Formula	Symmetry	System	Method	Remark	Result
In₂Pt	Fm3̄m	-2.4% biaxial strain in the (111) plane	DFT-PBEsol	-	lowest Γ-point phonon frequency excluding acoustic modes (imaginary reported as negative) 136.8 cm-1
VCu2	Immm	-	PET-OMat-S (machine-learned potential)	-	lowest Γ-point phonon frequency excluding acoustic modes (imaginary reported as negative) 140.9 cm-1
AlTa₃C	Cmcm	on the lattice of Ta3GaC	DFT-PBEsol	-	lowest Γ-point phonon frequency excluding acoustic modes (imaginary reported as negative) 95.61 cm-1
monoclinic Ga2S3	Cc	-0.5% uniaxial strain along [010]	DFT (r2SCAN)	-	lowest Γ-point phonon frequency excluding acoustic modes (imaginary reported as negative) 73.60 cm-1
VLiF₆	C2/m	-	r2SCAN+D3(BJ)	-	lowest Γ-point phonon frequency excluding acoustic modes (imaginary reported as negative) -44.34 cm-1; orientationally averaged electronic relative permittivity ε_r,∞ 2.481; static refractive index n(0) averaged over directions 1.575
zinc-blende InP	F-43m	+5.4% shear strain between [001] and [110]	MACE-MPA-0 (machine-learned potential)	-	lowest Γ-point phonon frequency excluding acoustic modes (imaginary reported as negative) 275.6 cm-1
IrNaSe₂	P3̄m1	-	DFT-PBEsol	-	lowest Γ-point phonon frequency excluding acoustic modes (imaginary reported as negative) 116.2 cm-1
InCuGeS₄	I4̄	-	DFT (r2SCAN)	-	lowest Γ-point phonon frequency excluding acoustic modes (imaginary reported as negative) 84.14 cm-1; orientationally averaged electronic relative permittivity ε_r,∞ 6.673; lattice thermal conductivity (κ_xx + κ_yy + κ_zz)/3 at 300 K 7.606 W/m·K; κ_lat ⊥ c at 300 K 6.527 W/m·K; c-axis κ_lat at 300 K 9.765 W/m·K; directionally averaged lattice thermal conductivity at 300 K without isotope scattering 7.695 W/m·K
TiPd2In	Fm-3m	-	hybrid DFT (HSE06)	-	lowest Γ-point phonon frequency excluding acoustic modes (imaginary reported as negative) 76.73 cm-1
Au3Cu	I4/mmm	-2.4% biaxial strain in the (100) plane	EAM (force field)	-	lowest Γ-point phonon frequency excluding acoustic modes (imaginary reported as negative) 93.25 cm-1
CuSnAs	P63mc	-	DFT-PBEsol	-	lowest Γ-point phonon frequency excluding acoustic modes (imaginary reported as negative) 15.31 cm-1
Al₂GaBN₄	I4̄2m	at 3 GPa	DFT-PBEsol	-	lowest Γ-point phonon frequency excluding acoustic modes (imaginary reported as negative) 265.3 cm-1; orientationally averaged electronic relative permittivity ε_r,∞ 5.191; lattice thermal conductivity (κ_xx + κ_yy + κ_zz)/3 at 300 K 81.74 W/m·K; κ_lat ⊥ c at 300 K 86.41 W/m·K; c-axis κ_lat at 300 K 72.39 W/m·K; directionally averaged lattice thermal conductivity at 300 K without isotope scattering 85.32 W/m·K
L10 PtV	-	-1% biaxial strain in the (001) plane	DFT (r2SCAN)	-	lowest Γ-point phonon frequency excluding acoustic modes (imaginary reported as negative) 174.7 cm-1
CrC	Fm3̄m	+0.8% biaxial strain in the (110) plane	DFT (r2SCAN)	-	lowest Γ-point phonon frequency excluding acoustic modes (imaginary reported as negative) 407.2 cm-1
Al₄InP₅	R3m	at 1.5 GPa	hybrid DFT (HSE06)	-	lowest Γ-point phonon frequency excluding acoustic modes (imaginary reported as negative) 54.78 cm-1
Cu₂Au₃V	P4/mmm	-	PET-MAD-S 1.6 (machine-learned potential)	not the ground state	lowest Γ-point phonon frequency excluding acoustic modes (imaginary reported as negative) 55.92 cm-1
Ga₂InN₂As	P3m1	at 15 GPa	DFT (r2SCAN)	-	lowest Γ-point phonon frequency excluding acoustic modes (imaginary reported as negative) 47.74 cm-1
LuHOSe	P2₁/m	-	MACE-MPA-0 (machine-learned potential)	-	lowest Γ-point phonon frequency excluding acoustic modes (imaginary reported as negative) 63.44 cm-1
Pt₂MoTa	Pmmm	-	MACE-MPA-0 (machine-learned potential)	-	lowest Γ-point phonon frequency excluding acoustic modes (imaginary reported as negative) 86.23 cm-1
Sc₃Y₂N₅	R3m	-	DFT-PBEsol	-	lowest Γ-point phonon frequency excluding acoustic modes (imaginary reported as negative) 44.65 cm-1; orientationally averaged electronic relative permittivity ε_r,∞ 6.822; static refractive index n(0) averaged over directions 2.612; birefringence (n_e − n_o) -0.021
zinc-blende SiGe	F4̄3m	+0.75% uniaxial strain along [110]	Tersoff (force field)	-	lowest Γ-point phonon frequency excluding acoustic modes (imaginary reported as negative) 440.9 cm-1
BiSbAs₂	R3m	-1% uniaxial strain along [1-100]	rVV10	-	lowest Γ-point phonon frequency excluding acoustic modes (imaginary reported as negative) 37.27 cm-1
Zn₂AgCu₂Ca	P3̄m1	-	DFT (r2SCAN)	-	lowest Γ-point phonon frequency excluding acoustic modes (imaginary reported as negative) 85.78 cm-1
B₄P₂AsSb	P3m1	-	DFT-PBEsol	-	lowest Γ-point phonon frequency excluding acoustic modes (imaginary reported as negative) 95.52 cm-1